Na2O (Fm-3m), metal: Na by r²SCAN => lower limit of the electrochemical stability window vs. Na 0.00 V, first-step Na uptake capacity 0 mAh/g, upper limit of the electrochemical stability window vs. Na 1.68 V, Qox (first step, Na extraction) 432 mAh/g